First-principles data

Sc-Ni-Ru compound Sc6Ni5Ru in Cmmm by r²SCAN -> electronic DOS at the Fermi energy 0.63 per eV per atom
Ru-Ir compound Ru3Ir5 in Pmm2 by r²SCAN -> electronic DOS at the Fermi energy 0.93 per eV per atom
Sr-Mg-Au-Zn compound SrMg2Au4Zn in R-3m by r²SCAN -> electronic DOS at the Fermi energy 0.30 per eV per atom
LaAuZn2Ge (lanthanum gold zinc germanide) in Imm2 by r²SCAN -> electronic DOS at the Fermi energy 0.33 per eV per atom
Ti4MoC4 in I4/m by r²SCAN -> electronic DOS at the Fermi energy 0.41 per eV per atom
PtAu in R-3m by r²SCAN -> electronic DOS at the Fermi energy 0.47 per eV per atom
MgNi4P2 (magnesium nickel phosphide) in P4_2/mnm by r²SCAN -> electronic DOS at the Fermi energy 0.45 per eV per atom
Ta-Nb-Pd compound TaNbPd6 in Pmm2 by r²SCAN -> electronic DOS at the Fermi energy 0.51 per eV per atom